First-principles data

crystal  method  remark  energy of interstitial or interstitialcy Cl above the most favourable Cl configuration there [eV]
Cl diffusion along the Rh Σ5(001) twist GB (fcc)  PBEsol  the same calculation in r2SCAN missed its lab check; may depend on the cell's width  1.00